First-principles data

ordered Ta2.5Nb0.5Ru2 [#12] by r2SCAN → N(E_F) including spin-orbit coupling 0.71 per eV per atom, atomization energy per atom with SOC 7.18 eV/atom